DFT results

r²SCAN run on CuPdMgSc (P4/nmm) finished: heat of formation = -0.50 eV atom⁻¹
r2SCAN+D4 run on monoclinic ZrLi2O3 (C2/c) finished: net spin moment = 0.00 Bohr magnetons per atom